B2 cobalt aluminide, +0.5% biaxial strain in the (110) plane by DFT-PBE (remark: without LO-TO splitting) -> ω_max(Γ) 328 1/cm